Computed values

A Ga atom (bonded to 4 O; 3.79 Å from the defect) at an O vacancy holding one H (charge -1; as H on metal; the missing O was bonded to 2 In, 1 Ga and 1 Zn; nearest metals Ga at 1.8 Å, Zn at 1.9 Å, In at 2.3 Å, In at 3.5 Å and In at 3.6 Å) in amorphous InGaZnO4 (cooled at 270 K/ps) was studied in LAK on r²SCAN geometries (remark: such values missed their lab check; a learned potential made the glass; metals trap two of the electrons, and in HSE06 such forms are almost never as stable as charge +1; includes a lasting rearrangement of the glass), where its quadrupole coupling C_Q of ⁷¹Ga equals 16.0 MHz.
Within r²SCAN, a Ga atom (bonded to 4 O at 1.82 to 1.88 Å) in a-In–Ga–Zn–O with cation ratio In:Ga:Zn = 2:1:1 (melt-quench model no. 7, without defects) (remark: such values missed their lab check; a learned potential made the glass) is found to have a quadrupole coupling C_Q of ⁷¹Ga of 10.9 MHz and a field-gradient asymmetry η of 0.70.
A Ga atom (bonded to 4 O; 3.79 Å from the defect) at interstitial H (charge -1; as H on metal; nearest metals Zn at 1.7 Å, Zn at 1.8 Å, Zn at 2.4 Å, Zn at 2.6 Å and Zn at 2.6 Å) in amorphous In-Ga-Zn oxide (In:Ga:Zn = 1:1:4) was studied in LAK on r²SCAN geometries (remark: such values missed their lab check; a learned potential made the glass; usually not the lowest form at this charge), where its quadrupole coupling C_Q of ⁷¹Ga equals 11.6 MHz.
A Ga atom (bonded to 4 O at 1.84 to 1.87 Å) in amorphous In-Ga oxide (In:Ga = 1:2) (defect-free, quenched sample 1) was studied in LAK on r²SCAN geometries (remark: such values missed their lab check; a learned potential made the glass), where its quadrupole coupling C_Q of ⁷¹Ga equals -19.2 MHz.
Within r²SCAN, a Ga atom (bonded to 4 O at 1.85 to 1.88 Å) in amorphous In-Ga oxide (In:Ga = 1:1) (defect-free, quenched sample 3) (remark: such values missed their lab check; a learned potential made the glass) is found to have a quadrupole coupling C_Q of ⁷¹Ga of 11.3 MHz and a field-gradient asymmetry η of 0.84.
Within LAK on r²SCAN geometries, a Ga atom (bonded to 4 O; 3.61 Å from the defect) at interstitial H (charge +1; as a hydroxyl; nearest metals In at 2.6 Å, Ga at 2.6 Å, In at 2.7 Å, Ga at 2.7 Å and Ga at 3.0 Å) in a-In–Ga–Zn–O with cation ratio In:Ga:Zn = 2:2:1 (remark: such values missed their lab check; a learned potential made the glass) is found to have a quadrupole coupling C_Q of ⁷¹Ga of 9.0 MHz.
Within LAK on r²SCAN geometries, a Ga atom (with a share of the trapped electrons; neighbours O at 1.88, 1.89 and 1.95 Å; nearest metal Ga at 2.77 Å; 1.53 Å from the defect) at an O vacancy (charge 0; the missing O was bonded to 2 In and 2 Ga; nearest metals Ga at 1.5 Å, Ga at 1.9 Å, In at 2.4 Å, In at 2.5 Å and Zn at 3.5 Å) in a-In–Ga–Zn–O with cation ratio In:Ga:Zn = 4:2:3 (remark: such values missed their lab check; a learned potential made the glass; it may ionize in a larger cell) is found to have a quadrupole coupling C_Q of ⁷¹Ga of 16.9 MHz and a field-gradient asymmetry η of 0.53.
Within r²SCAN with semicore states, a Ga atom (bonded to 4 O at 1.84 to 1.87 Å) in a-In–Ga–Zn–O with cation ratio In:Ga:Zn = 1:3:2 (melt-quench model no. 7, without defects) (remark: such values missed their lab check; a learned potential made the glass) is found to have a quadrupole coupling C_Q of ⁷¹Ga of -8.8 MHz.
Within r²SCAN, a Ga atom (bonded to 4 O; 2.80 Å from the defect) at an O vacancy holding two H (charge +2; as one H on metal and a hydroxyl; the missing O was bonded to 3 Ga; nearest metals Ga at 2.0 Å, Ga at 2.2 Å, Ga at 2.6 Å, Ga at 3.2 Å and Ga at 3.4 Å) in In-Ga-O in the amorphous phase (In:Ga at. ratio 1:5) (remark: such values missed their lab check; a learned potential made the glass) is found to have a quadrupole coupling C_Q of ⁷¹Ga of 10.1 MHz and a field-gradient asymmetry η of 0.69.
A Ga atom (bonded to 4 O; to 5 O without the defect; 2.31 Å from the defect) at an O vacancy holding one H (charge +1; as H on metal; the missing O was bonded to 2 Ga and 1 Zn; nearest metals Ga at 1.8 Å, Zn at 2.3 Å, Ga at 2.3 Å, Zn at 3.1 Å and Ga at 3.1 Å) in a-In–Ga–Zn–O with cation ratio In:Ga:Zn = 1:3:6 was studied in HSE06 on r²SCAN geometries (remark: such values missed their lab check; a learned potential made the glass), where its quadrupole coupling C_Q of ⁷¹Ga equals 23.9 MHz.
Within r²SCAN, a Ga atom (bonded to 4 O; 2.40 Å from the defect) at interstitial H (charge +1; as a hydroxyl; nearest metals Ga at 2.4 Å, Ga at 2.7 Å, In at 2.8 Å, Ga at 3.1 Å and Ga at 3.4 Å) in a-In–Ga–Zn–O with cation ratio In:Ga:Zn = 3:2:1 (remark: such values missed their lab check; a learned potential made the glass; the sign means little, as η is near 1) is found to have a quadrupole coupling C_Q of ⁷¹Ga of -19.7 MHz and a field-gradient asymmetry η of 0.99.
Within r²SCAN, a Ga atom (bonded to 5 O at 1.86 to 2.00 Å) in a-In–Ga–Zn–O with cation ratio In:Ga:Zn = 1:1:2 (melt-quench model no. 3, without defects) (remark: such values missed their lab check; a learned potential made the glass; the sign means little, as η is near 1) is found to have a quadrupole coupling C_Q of ⁷¹Ga of -17.7 MHz and a field-gradient asymmetry η of 0.97.
Within LAK on r²SCAN geometries, a Ga atom (bonded to 4 O; 3.85 Å from the defect) at an O vacancy (charge +2; the missing O was bonded to 1 Ga and 2 Zn; nearest metals Zn at 2.3 Å, Zn at 2.6 Å, Zn at 2.7 Å, Zn at 2.7 Å and Ga at 3.1 Å) in Ga-Zn-O in the amorphous phase (Ga:Zn at. ratio 1:5) (remark: such values missed their lab check; a learned potential made the glass; includes a lasting rearrangement of the glass) is found to have a quadrupole coupling C_Q of ⁷¹Ga of 11.0 MHz.
A Ga atom (bonded to 4 O; to 5 O without the defect; 2.25 Å from the defect) at an O vacancy (charge 0; the missing O was bonded to 3 Ga; nearest metals Ga at 1.5 Å, Ga at 1.6 Å, Ga at 2.2 Å, Ga at 3.4 Å and Ga at 3.5 Å) in Ga2O3 in the amorphous state was studied in HSE06 on r²SCAN geometries (remark: such values missed their lab check; a learned potential made the glass; the sign means little, as η is near 1), where its quadrupole coupling C_Q of ⁷¹Ga equals -20.4 MHz.
A Ga atom (bonded to 4 O; 3.35 Å from the defect) at an O vacancy holding two H (charge +2; as one H on metal and a hydroxyl; the missing O was bonded to 1 In and 2 Ga; nearest metals Ga at 1.6 Å, Ga at 2.0 Å, In at 2.6 Å, Ga at 3.2 Å and Ga at 3.3 Å) in a-In–Ga–Zn–O with cation ratio In:Ga:Zn = 1:4:1 was studied in LAK on r²SCAN geometries (remark: such values missed their lab check; a learned potential made the glass), where its quadrupole coupling C_Q of ⁷¹Ga equals -7.3 MHz.
A Ga atom (bonded to 4 O; 3.65 Å from the defect) at an O vacancy (charge +2; the missing O was bonded to 1 In, 2 Ga and 1 Zn; nearest metals Ga at 2.4 Å, Zn at 2.5 Å, In at 2.5 Å, Ga at 2.8 Å and Ga at 3.6 Å) in a-In–Ga–Zn–O with cation ratio In:Ga:Zn = 1:2:1 was studied in HSE06 on r²SCAN geometries (remark: such values missed their lab check; a learned potential made the glass), where its quadrupole coupling C_Q of ⁷¹Ga equals 20.7 MHz.